DFT results

rhombohedral nickel(II) iodide (R-3m), at 3 GPa by rev-vdW-DF2 → length of lattice vector a 3.822 Å, lattice parameter c 18.29 Å, density 6.726 g/cm3, average nearest-neighbour interatomic distance 2.672 Å, mean distance between the iodine site and the 3 closest atoms 2.672 Å [observed: NiI2 (CdCl2 type, R-3m) at ambient pressure: a = 3.927 Å, density 5.834 g/cm³ (298 K)]
trigonal Ti2TaC2Si (P3m1) by LDA (remark: doubtful: the average over energy may be far from the value at the Fermi level itself, and can even change the other way) → density of states within about 0.4 eV of the Fermi energy 0.338 states/eV per atom